Calculated properties

When monoclinic GaAu$_5$Pd$_4$ (C2/m) is calculated with DFT-r2SCAN, the average interband dielectric loss factor ε″ over the 800–2500 nm band is 31.